| Compound | System | Theory | Remark | Result |
|---|---|---|---|---|
| reaction Ru(EtCp)(dmpd)* → Ru(CH3C(CH)CHC(CH2)CH3)(EtCp)* + H* on Ru(0001) precovered with 0.6 (EtCp) per nm² | 1.59 nm² cell, dmpd: 2,4-dimethylpentadienyl | harmonic transition-state theory on r2SCAN+rVV10//rev-vdW-DF2 | the same calculation in rev-vdW-DF2 missed its lab check on clean surfaces' barriers; may be too fast, as any rise to the separated fragments isn't counted | log10 k_fwd (s⁻¹) at 200 °C 11.9; log10 k_fwd (s⁻¹) at 300 °C 12.0; log10 k_fwd (s⁻¹) at 400 °C 12.2 |
| the reaction NH3* → NH2* + H* on Mo(110) precovered with 1.7 (Cp) per nm² | 1.75 nm² cell | harmonic transition-state theory on RPBE//rev-vdW-DF2 | - | log10 k_fwd (s⁻¹) at 200 °C 3.9; log10 k_fwd (s⁻¹) at 300 °C 5.3; log10 k_fwd (s⁻¹) at 400 °C 6.3; 300 °C reverse rate constant per site at unit coverages, log10(k/s⁻¹) -0.7 |